Simulation summary

Compound & System & Method & Remark & Trap energy E_T − E_V for the 0/-1 transition, with respect to the a-Si3N4 valence band [eV] \\
\hline
O vacancy with added N near the interface of SiO2 on Si3N4 & z = 0.2 Å into amorphous Si3N4, with z = 0 at interface 1 & TASK & one site in one model; the glass itself may hold the carrier; the same calculation in HSE06 missed its lab check & 0.72 \\